First-principles data

Task: estimate the r2SCAN+rVV10 result for monoclinic Ba$_{2}$Bi$_{2}$O$_{5}$ (P2$_{1}$/c).
Answer: net magnetic moment μ 0.00 μ_B/atom

Q: What does r2SCAN meta-GGA give for the (0001) surface of Co3Ga (P63/mmc)?
A: The work function φ is 4.88 eV.